Calculated properties

Within LDA, TiO2:Y (rutile, 2 Y_Ti + 1 V_O in 8 f.u.) (lowest arrangement found, (110) film clamped to the lattice of SnO2, space group Imm2, the ideal rutile cell's axes a ≤ b) (remark: the same calculation in r2SCAN+rVV10 missed its lab check; for one orientation of the dopants; r2SCAN+rVV10 missed a lab check of how strain shifts anatase's soft mode; undoped rutile TiO2 comes out much too soft) is found to have a soft-mode frequency along the a axis of 77 1/cm, a polar soft-mode frequency ω_SM along b of 77 1/cm, a soft-mode wavenumber along c of 84 1/cm, a ratio of the soft-mode dielectric strength to the ionic permittivity along a of 0.15, a proportion of the ionic dielectric response along b arising from the soft phonon of 0.15 and a soft-mode dielectric strength normalised to the sum over all polar phonons (E ∥ c) of 0.22.
Within r2SCAN, an O atom (neighbours Ga at 1.88 Å (which has 4 O), Zn at 1.96 Å (4 O), In at 2.40 Å (6 O), In at 2.41 Å (6 O)) in amorphous InGaZnO4 of low density (5.53 g/cm³) (defect-free, quenched sample 3) (remark: not checked against measurements; a learned potential made the glass) is found to have an O 1s binding energy shift without final-state effects, relative to the O average in the defect-free film of -0.09 eV.